First-principles data

Compound; Space group; System; Method; Remark; Result
cubic InAl3P4; P-43m; sodium dopant on an aluminum site, an ordered alloy, in the growth that favours it most, with chemical potentials relative to the elements of -0.77 eV for Na and -1.24 eV for Al; r2SCAN with HSE06 band edges; "an unsure finite-size correction; not checked against measurements"; E_f(q = +4, E_F = E_VBM) 2.80 eV
tetragonal zinc orthostannate (Zn2SnO4); P4122; nickel dopant on a tin site, in the growth that favours it most, with chemical potentials relative to the elements of -1.42 eV for Ni and -3.41 eV for Sn; r2SCAN with HSE06 band edges; "a lower state may be missing; not checked against measurements"; E_f(q = +2, E_F = E_VBM) 0.34 eV
antimonselite (antimony triselenide); -; argon interstitial, in the growth that favours it most, with chemical potentials relative to the elements of 0 eV for Ar; r2SCAN+rVV10 with HSE06 band edges; "a lower state may be missing; the guest may have taken a host atom's site; not converged with the cell's size; not checked against measurements"; E_f(q = +2, E_F = E_VBM) 0.69 eV
cubic Mg3CdTe4; P-43m; phosphorus interstitial, an ordered alloy, in the growth that favours it most, with chemical potentials relative to the elements of -0.01 eV for P; r2SCAN+rVV10 with HSE06 band edges; "a lower state may be missing; the defect may not keep this charge in a larger cell; an unsure finite-size correction; not checked against measurements"; E_f(q = +4, E_F = E_VBM) 1.54 eV